Calculated properties

Q: What does RPBE//rev-vdW-DF2 give for iodine transfer from adsorbed SiClI to the Si-terminated HfSi(210) surface (b < c < a setting) to form adsorbed SiCl?
A: The forward barrier E_a,fwd, referenced to the adsorbed reactant is 0.13 eV.